* a-In-Ga-Zn-O (In:Ga:Zn = 1:3:2) containing an H_i defect, 32 sampled sites that can trap electrons, Fermi level at the conduction band minimum: r2SCAN (remark: a learned potential made the glass) percentage of sites with q = +1 as the lowest-energy charge state 100 %
* O vacancy filled by one H in amorphous In-Ga-Zn oxide, In:Ga:Zn atomic ratio 10:1:1, 17 sampled sites that can trap electrons, Fermi level at the conduction band minimum: HSE06 (relaxed in HSE06) (remark: a learned potential made the glass; not checked against measurements) percentage of sites with q = +1 as the lowest-energy charge state 100 %